DFT results

Within MACE-MPA-0+D3(BJ) (machine-learned potential), BaCsI3 (Pnma) (uniaxial strain ε = -2.25% along [001]) is found to have an energy relative to the unstrained cell of 0.753 meV/atom and a uniaxial stress, positive in tension of -0.229 GPa.

WSnNa2O6 (R-3) ((0001) in-plane biaxial strain of +1.5%) was studied in PBEsol, where its energy relative to the unstrained cell equals 4.139 meV/atom and its mean in-plane stress, positive in tension equals 3.934 GPa.

Within PET-OMat-S (machine-learned potential), TiMo2SnS8 (C2/m) (+0.8% biaxial strain in the (001) plane) is found to have an energy relative to the unstrained cell of 0.874 meV/atom and a mean in-plane stress, positive in tension of 0.825 GPa.

Within MACE-MPA-0 (machine-learned potential), ordered InGa0.5Al0.5O3 (Cm) (uniaxial strain ε = +2.25% along [010]) is found to have an energy relative to the unstrained cell of 3.307 meV/atom and a uniaxial stress, positive in tension of 3.813 GPa.

Al4ScYN6 (Cm) ((001) in-plane biaxial strain of -1.5%) was studied in PET-MAD-S 1.6 (machine-learned potential), where its energy relative to the unstrained cell equals 4.750 meV/atom and its mean in-plane stress, positive in tension equals -5.405 GPa.

ordered Ba0.5Sr0.5TiO3 (P4/mmm) ((100) in-plane biaxial strain of +1.5%) was studied in rigid-ion Morse (force field), where its energy relative to the unstrained cell equals 3.729 meV/atom and its mean in-plane stress, positive in tension equals 3.133 GPa.

Within MACE-MPA-0 (machine-learned potential), Mn2P2O7 (P21/c) (-0.8% biaxial strain in the (001) plane) (remark: not the ground state) is found to have an energy relative to the unstrained cell of 0.731 meV/atom and a mean in-plane stress, positive in tension of -1.231 GPa.

SnCu3Ag3Sb (Pmm2) ((001)-plane biaxial strain: +2%, cell clamped out of plane) was studied in PET-OMAD-S (machine-learned potential), where its energy relative to the unstrained cell equals 8.905 meV/atom and its mean in-plane stress, positive in tension equals 3.963 GPa.

Within PBEsol, ordered Sn0.5Si0.5O2 (Cmmm) (uniaxial strain ε = +1% along [001]) is found to have an energy relative to the unstrained cell of 1.100 meV/atom and a uniaxial stress, positive in tension of 3.623 GPa.

Mo5WN6 (P-3m1) (sheared by +4.5% between the [0001] and [11-20] axes) was studied in PET-OMAD-S (machine-learned potential), where its energy relative to the unstrained cell equals 18.07 meV/atom and its shear stress equals 13.06 GPa.

Within LDA, Ge6SeTe5 (Cm) (+2% biaxial strain in the (001) plane) is found to have an energy relative to the unstrained cell of 4.551 meV/atom and a mean in-plane stress, positive in tension of 1.377 GPa.

Within SevenNet-0+D3(BJ) (machine-learned potential), Sn5SiGe6 (P3m1) (-1% biaxial strain in the (11-20) plane) is found to have an energy relative to the unstrained cell of 0.975 meV/atom and a mean in-plane stress, positive in tension of -0.573 GPa.

Within MACE-MPA-0 (machine-learned potential), NbRuSr2O6 (P4/mmm) (uniaxial strain ε = -2% along [110]) is found to have an energy relative to the unstrained cell of 2.892 meV/atom and a uniaxial stress, positive in tension of -3.478 GPa.

Within LDA, W6C5 (C2/m) (uniaxial strain ε = +1.5% along [100]) (remark: doubtful) is found to have an energy relative to the unstrained cell of 3.925 meV/atom.

Within PET-OMat-S (machine-learned potential), CePd2Si2 (I4/mmm) (-1.6% biaxial strain in the (001) plane) is found to have an energy relative to the unstrained cell of 3.817 meV/atom and a mean in-plane stress, positive in tension of -2.321 GPa.

AlGaInAs3 (P3m1) (uniaxial strain ε = -0.75% along [11-20]) was studied in PBE+D3(BJ), where its energy relative to the unstrained cell equals 0.404 meV/atom and its uniaxial stress, positive in tension equals -0.703 GPa.

Within optB88-vdW, ordered Hf0.6Zr0.4N (C2/m) (uniaxial strain ε = -1.6% along [001]) (remark: doubtful: it includes the strain energy of another functional's geometry) is found to have an energy relative to the unstrained cell of 6.185 meV/atom.

rock-salt TiN (Fm-3m) (uniaxial strain ε = -2% along [001]) was studied in MEAM (force field), where its energy relative to the unstrained cell equals 7.762 meV/atom and its uniaxial stress, positive in tension equals -13.44 GPa.

Within PBEsol, Al2In4N4AsP (Cm) (uniaxial strain ε = +2% along [010]) is found to have an energy relative to the unstrained cell of 2.524 meV/atom and a uniaxial stress, positive in tension of 2.349 GPa.

ordered K0.5Na0.5BiHf2O6 (Pmm2) ((100)-plane biaxial strain: +1%, cell clamped out of plane) was studied in SevenNet-l3i5 (machine-learned potential), where its energy relative to the unstrained cell equals 2.705 meV/atom and its mean in-plane stress, positive in tension equals 2.953 GPa.

anatase TiO2 ((110) in-plane biaxial strain of -0.5%) was studied in RPBE, where its energy relative to the unstrained cell equals 0.366 meV/atom and its mean in-plane stress, positive in tension equals -0.997 GPa.

Within SevenNet-l3i5+D3(BJ) (machine-learned potential), Ba3HfTi2O9 (P4mm) (-2.4% biaxial strain in the (001) plane) (remark: doubtful) is found to have an energy relative to the unstrained cell of 14.47 meV/atom and a mean in-plane stress, positive in tension of -6.715 GPa.

AlScLa2O6 (I4/m) ((001) in-plane biaxial strain of +3%) was studied in r2SCAN, where its energy relative to the unstrained cell equals 19.57 meV/atom and its mean in-plane stress, positive in tension equals 8.435 GPa.

Within PBE+D3(BJ), LiAgSe (P4/nmm) (-1% biaxial strain in the (001) plane) is found to have an energy relative to the unstrained cell of 1.026 meV/atom and a mean in-plane stress, positive in tension of -0.945 GPa.